Computed values

c-BAs, interstitial ruthenium atom by HSE06 (remark: a lower state may be missing; this method missed its lab check) => highest stable charge 1 e, lowest stable charge -1 e
electron-induced heterolytic cleavage MoClBr₄ → MoClBr₃⁺ + Br⁻ in the gas phase by B2GP-PLYP-D3(BJ)//ωB97X-D3(BJ) (remark: not checked against measurements) => thermochemical threshold energy at 0 K 6.50 eV